Computed values

Within MACE-MPA-0 (machine-learned potential), Rh2NiInB (P4/mmm) is found to have a single-crystal elastic constant C44 of 50.34 GPa, a Poisson's ratio νH in the Hill approximation of 0.324, a longitudinal acoustic velocity (polycrystalline average) of 5.249 km s⁻¹, a polycrystalline shear wave velocity of 2.677 km s⁻¹ and an elastic Debye temperature θD of 375.7 K. tetragonal Zr4RuPd (P4/mmm, tetragonal) was studied in SevenNet-0 (machine-learned potential), where its single-crystal elastic constant C44 equals 8.24 GPa, its Poisson's ratio νH in the Hill approximation equals 0.445, its longitudinal acoustic velocity (polycrystalline average) equals 4.223 km s⁻¹, its polycrystalline shear wave velocity equals 1.326 km s⁻¹ and its elastic Debye temperature θD equals 166.0 K.